zinc-blende InP (F-43m), +1.2% uniaxial strain along [111] | Vashishta (force field) | ΔE vs. the undeformed cell 1.084 meV atom⁻¹ | uniaxial stress (tension positive) 1.155 GPa
cubic rubidium sulphide, -1.6% isotropic strain within the (001) plane | MS2 | ΔE vs. the undeformed cell 2.842 meV atom⁻¹ | avg. in-plane stress (+ = tension) -0.564 GPa
CaZn₂Sb₂ (P3̄m1, #164), -1.5% isotropic strain within the (0001) plane | SevenNet-l3i5 (machine-learned potential) | ΔE vs. the undeformed cell 2.646 meV atom⁻¹ | avg. in-plane stress (+ = tension) -1.079 GPa
cubic lithium sulphide, ε = -3% along [111], all other strain components zero | GGA-PBE | ΔE vs. the undeformed cell 3.914 meV atom⁻¹ | uniaxial stress (tension positive) -2.768 GPa
body-centered cubic tantalum metal, -1% isotropic strain within the (001) plane | CHGNet 0.3.0 (machine-learned potential) | ΔE vs. the undeformed cell 1.284 meV atom⁻¹ | avg. in-plane stress (+ = tension) -1.142 GPa
cubic boron arsenide (F4̄3m, #216), -1.5% axial strain in the [110] direction | PET-MAD-S 1.6 (machine-learned potential) | ΔE vs. the undeformed cell 2.856 meV atom⁻¹ | uniaxial stress (tension positive) -4.476 GPa
cadmium diarsenide (I4₁22, #98), -0.8% isotropic strain within the (001) plane | PET-OMat-S (machine-learned potential) | ΔE vs. the undeformed cell 0.443 meV atom⁻¹ | avg. in-plane stress (+ = tension) -0.340 GPa
fluorite-type AuIn₂, +1% axial strain in the [110] direction | PET-MAD-S 1.6 (machine-learned potential) | ΔE vs. the undeformed cell 0.274 meV atom⁻¹ | uniaxial stress (tension positive) 0.400 GPa
GaAlO₃ (R3m, #160), +1% biaxial (0001) strain at constant perpendicular cell length | PET-OMat-S+D3(BJ) (machine-learned potential) | ΔE vs. the undeformed cell 2.807 meV atom⁻¹ | avg. in-plane stress (+ = tension) 4.314 GPa
wurtzite silicon carbide, +0.5% isotropic strain within the (101̄0) plane | PET-OMat-S+D3(BJ) (machine-learned potential) | ΔE vs. the undeformed cell 0.886 meV atom⁻¹ | avg. in-plane stress (+ = tension) 2.721 GPa
ordered Mg₀.₅Zn₀.₅Se (R3̄m, #166), +2% isotropic strain within the (0001) plane | GGA-PBE | ΔE vs. the undeformed cell 6.377 meV atom⁻¹ | avg. in-plane stress (+ = tension) 2.547 GPa
MgZnO2 (P4/mmm), +2.4% biaxial strain in the (110) plane, other dimensions held | rigid-ion Morse (force field) | ΔE vs. the undeformed cell 12.55 meV atom⁻¹ | avg. in-plane stress (+ = tension) 8.336 GPa
L12 scandium trialuminide, -4.5% isotropic strain within the (110) plane | PET-OMAD-S (machine-learned potential) | ΔE vs. the undeformed cell 45.32 meV atom⁻¹ | avg. in-plane stress (+ = tension) -10.22 GPa
gamma′-TaCo₃, ε = +2% along [001], all other strain components zero | EAM (force field) | ΔE vs. the undeformed cell 4.314 meV atom⁻¹ | uniaxial stress (tension positive) 5.473 GPa
PtS (P42/mmc), +1% uniaxial strain along [001] | optB88-vdW | ΔE vs. the undeformed cell 1.053 meV atom⁻¹ | uniaxial stress (tension positive) 1.773 GPa
Al2PAs (P3m1), +2.4% biaxial strain in the (11-20) plane | GFN1-xTB (tight binding) | ΔE vs. the undeformed cell 9.990 meV atom⁻¹ | avg. in-plane stress (+ = tension) 3.044 GPa